Calculated properties

Task: estimate the HSE06 result for tetragonal Al2SSe2 (I4_1md, #109) (under uniaxial strain of -2.4% in the [110] direction).
Answer: calculated minimum direct energy gap 3.592 eV, hole conductivity effective mass (directional harmonic mean) 0.635 m0, strain energy E_s 0.688 meV atom⁻¹ and uniaxial stress (+ tensile, − compressive) -0.316 GPa

Task: estimate the TM result for orthorhombic Nb4Ti (Fmmm, #69).
Answer: density of electronic states g(E) within roughly 0.2 eV on either side of the Fermi level 1.543 states/eV per atom

Task: estimate the rVV10 result for triclinic C4H5BrClN3 (P-1, #2) (at 1.5 gigapascals).
Answer: lowest optical phonon frequency at Γ (imaginary shown as negative) 58.66 1/cm

Q: What does r2SCAN give for monoclinic Cr2GaNaO8 (C2/m, #12) ((100) biaxial strain, ε = +3.6%)?
A: The strain energy E_s is 11.57 meV atom⁻¹ and the mean in-plane stress σ_∥ (positive = tensile) is 3.817 GPa.

Task: estimate the PET-MAD-S 1.6 (machine-learned potential) result for orthorhombic ZnNa2Br4 (Cmmm, #65) ((001) biaxial strain, ε = +2%).
Answer: strain energy E_s 2.294 meV atom⁻¹ and mean in-plane stress σ_∥ (positive = tensile) 0.634 GPa

Task: estimate the PET-OMAD-S (machine-learned potential) result for rhombohedral ordered Cd0.5Hg0.5Se (R-3m, #166).
Answer: average volume per atom 22.6 A^3/atom

Q: What does LDA give for Co2S (Cmcm) (remark: doubtful: it includes the strain energy of another functional's geometry)?
A: The formation energy per atom is -0.34 eV atom⁻¹.

Q: What does rev-vdW-DF2 give for trigonal ordered GaTe0.5S0.5 (P-3m1, #164) (under uniaxial strain of +1.6% in the [1-100] direction)?
A: The average volume per atom is 26.4 A^3/atom.

Task: estimate the PBEsol+DMFT result for Ni7Mg (Fm-3m) (+1% biaxial strain in the (001) plane).
Answer: largest paramagnetic-state d-shell local moment at long times 0.269 Bohr magnetons, max. d-shell μ_inst 1.029 Bohr magnetons and m*/m_band 2.158

Q: What does r2SCAN+rVV10 give for trigonal Ge2As2Te5 (P-3m1, #164) (under uniaxial strain of +1% in the [0001] direction)?
A: The lattice constant a is 4.108 Å, the c is 17.05 Å, the crystal density is 6.220 g cm⁻³, the nearest-neighbor distance averaged over all atoms is 2.888 Å, the shortest As nearest-neighbour distance is 2.829 Å and the distance from arsenic to the furthest atom in its first coordination sphere is 3.019 Å.
In the lab, unstrained Ge2As2Te5 (trigonal, P-3m1) shows a = 4.084, c = 17.01 Å and a density of 6.3 g/cm³ (X-ray density).

Task: estimate the LDA result for monoclinic C4H6N2Se3 (P2_1/c, #14).
Answer: calculated band gap 2.31 eV

Task: estimate the PBEsol+DMFT result for orthorhombic Al4CuRu3 (Pmmm, #47).
Answer: largest paramagnetic-state d-shell local moment at long times 0.050 Bohr magnetons, max. d-shell μ_inst 1.361 Bohr magnetons and m*/m_band 1.096